Calculated properties

PET-OMAD-S (machine-learned potential) predicts that ReSb4 (P-1, no. 2) has a bulk modulus of 80 GPa. PBE+D3(BJ) predicts that the Pb_Cd defect in AuCdSn2 (P-3m1, no. 164) (on 1 of 9 sublattice sites) (remark: doubtful: it includes the strain energy of another functional's geometry) has a substitution energy of 0.4 eV.